Simulation summary

1. freestanding (111)-oriented HfO2 thin film 6 cation layers thick, cut from the ferroelectric orthorhombic Pca2_1 phase, polar c axis, 1×2 supercell, 2 OH⁻ adsorbed on the positive surface and as many H⁺ on the negative, 2 Y substituting for Hf and 1 O vacancy, all per 90 Å² cell, dopants in the central layers: r²SCAN+rVV10 (remark: not checked against measurements; sensitive to the arrangement of H; its sign can depend on which middle layer the dopants took) ΔE_vac(doped) − ΔE_vac(undoped) with ΔE_vac taken as positive minus negative polar face -0.43 eV
2. free-standing (001) slab of monoclinic (P21/c) Hf0.5Zr0.5O2 with 6 cation layers, Hf/Zr alternating planes, 2×1 cell, bare surfaces, 1 Be_Hf and 1 V_O per 53 Å² cell, dopants in the central layers: PBEsol on r²SCAN+rVV10 geometries (remark: not checked against measurements; its sign can depend on which middle layer the dopants took) doping-induced change in the vacuum-level step (face with the higher undoped vacuum level minus face with the lower) 0.29 eV
3. free-standing (-111) slab of monoclinic (P21/c) HfO2 with 6 cation layers, with 2 H2O taken up on each face, doped with 1 Si for Hf per 44 Å² cell, dopants in the outermost cation layer: PBEsol on r²SCAN+rVV10 geometries (remark: not checked against measurements; includes a lasting rearrangement of the host; sensitive to the arrangement of H) E_vac offset change vs. undoped film (dopant-side face − far face) 0.80 eV
4. a free-standing (111) film of 6 cation layers cut from polar orthorhombic (Pca21) HfO2, polar axis c, with 1 × (OH⁻ added on the positive face and H⁺ added on the negative face), doped with 2 Al for Hf and 1 O vacancy per 45 Å² cell, dopants in the middle layers: r²SCAN on r²SCAN+rVV10 geometries (remark: not checked against measurements; the doped film is only metastable; sensitive to the arrangement of H; its sign can depend on which middle layer the dopants took) ΔE_vac(doped) − ΔE_vac(undoped) with ΔE_vac taken as positive minus negative polar face 0.14 eV
5. freestanding (111)-oriented Hf0.5Zr0.5O2 thin film 6 cation layers thick, cut from the ferroelectric orthorhombic Pca2_1 phase, polar axis c, Hf and Zr in alternate planes, with 1 × (OH⁻ added on the positive face and H⁺ added on the negative face), doped with 1 La for Hf and 1 interstitial H per 45 Å² cell, dopants in the outermost cation layer at the polarization's negative face: PBEsol on r²SCAN+rVV10 geometries (remark: not checked against measurements; sensitive to the arrangement of H) ΔE_vac(doped) − ΔE_vac(undoped) with ΔE_vac taken as positive minus negative polar face 0.97 eV
6. unsupported w-AlN(0001) film (P6_3mc, 7 cation layers), p(2×2), +P face capped with 3 OH⁻ and −P face with 3 H⁺, 1 In on Al sites per 33 Å², dopants in the central layers: r²SCAN on r²SCAN+rVV10 geometries (remark: not checked against measurements; sensitive to the arrangement of H; its sign can depend on which middle layer the dopants took) ΔE_vac(doped) − ΔE_vac(undoped) with ΔE_vac taken as positive minus negative polar face -0.24 eV
7. freestanding (001)-oriented HfO2 thin film 6 cation layers thick, cut from the ferroelectric orthorhombic Pca2_1 phase, polar c axis, 1×2 supercell, 2 OH⁻ adsorbed on the positive surface and as many H⁺ on the negative, 1 Mg substituting for Hf and 1 O vacancy, all per 52 Å² cell, dopants in the central layers: r²SCAN on r²SCAN+rVV10 geometries (remark: not checked against measurements; the doped film is only metastable; includes a lasting rearrangement of the host; includes a rearrangement of a face; sensitive to the arrangement of H; its sign can depend on which middle layer the dopants took) ΔE_vac(doped) − ΔE_vac(undoped) with ΔE_vac taken as positive minus negative polar face -1.33 eV
8. freestanding (111)-oriented Hf0.5Zr0.5O2 thin film 6 cation layers thick, cut from the ferroelectric orthorhombic Pca2_1 phase, polar axis c, Hf and Zr in alternate planes, with 1 × (OH⁻ added on the positive face and H⁺ added on the negative face), doped with 2 Y for Hf and 1 O vacancy per 45 Å² cell, dopants in the middle layers: LDA on r²SCAN+rVV10 geometries (remark: not checked against measurements; the doped film is only metastable; sensitive to the arrangement of H; its sign can depend on which middle layer the dopants took) ΔE_vac(doped) − ΔE_vac(undoped) with ΔE_vac taken as positive minus negative polar face 0.09 eV
9. free-standing (-111) slab of monoclinic (P21/c) ZrO2 with 6 cation layers, H2O-covered faces (2 per face), doped with 2 La on Zr sites and 1 O vacancy per 44 Å² cell, dopants one cation layer below the surface: r²SCAN on r²SCAN+rVV10 geometries (remark: not checked against measurements; sensitive to the arrangement of H) E_vac offset change vs. undoped film (dopant-side face − far face) -0.42 eV
10. freestanding (001)-oriented HfO2 thin film 6 cation layers thick, cut from the ferroelectric orthorhombic Pca2_1 phase, polar direction c, 1×2 lateral cell, positive face capped with 2 OH⁻ and negative face with 2 H⁺, 2 Lu atoms on the Hf sublattice and 1 vacant O site per 52 Å² cell, dopants confined to the outermost cation layer of the negative-polarity face: PBEsol on r²SCAN+rVV10 geometries (remark: not checked against measurements; sensitive to the arrangement of H) ΔE_vac(doped) − ΔE_vac(undoped) with ΔE_vac taken as positive minus negative polar face -0.91 eV
11. freestanding (001)-oriented ZrO2 thin film 6 cation layers thick, cut from the ferroelectric orthorhombic Pca2_1 phase, polar axis c, 1×2 cell, with 2 × (OH⁻ added on the positive face and H⁺ added on the negative face), doped with 1 N for O and 1 F for O per 53 Å² cell, dopants in the outermost cation layer at the polarization's negative face: PBEsol on r²SCAN+rVV10 geometries (remark: not checked against measurements; sensitive to the arrangement of H) ΔE_vac(doped) − ΔE_vac(undoped) with ΔE_vac taken as positive minus negative polar face -0.73 eV
12. a free-standing (001) film of 6 cation layers cut from polar orthorhombic (Pca21) ZrO2, polar axis c, 1×2 cell, with 2 × (OH⁻ added on the positive face and H⁺ added on the negative face), doped with 1 Mg for Zr and 1 O vacancy per 53 Å² cell, dopants in the outermost cation layer at the polarization's positive face: r²SCAN+rVV10 (remark: not checked against measurements; the doped film is only metastable; includes a lasting rearrangement of the host; sensitive to the arrangement of H) ΔE_vac(doped) − ΔE_vac(undoped) with ΔE_vac taken as positive minus negative polar face -0.23 eV
13. a free-standing (-111) film of 6 cation layers cut from monoclinic (P21/c) ZrO2, with 2 H2O taken up on each face, doped with 1 Ti for Zr per 44 Å² cell, dopants in the outermost cation layer: LDA on r²SCAN+rVV10 geometries (remark: not checked against measurements; sensitive to the arrangement of H) E_vac offset change vs. undoped film (dopant-side face − far face) -0.28 eV